Simulation summary

| Formula | Space group | System | Method | Remark | Drop in κ_lat at T = 300 K [%] | Additional thermal resistivity at 300 K [m K/kW] |
|---|---|---|---|---|---|---|
| 4H-carborundum | P63mc | Ga_Si, 4H polytype, hexagonal (h) Si site, charge -1, no free-carrier scattering, 1e20 defects/cm³, averaged over directions | PBEsol (partly with r²SCAN force constants) + T-matrix and Boltzmann transport | the same calculation in r2SCAN missed its lab check on dopants that give free carriers; the defect's scattering is probably a little low; from a small supercell, whose images affect the defect strongly | 52 | 2.6 |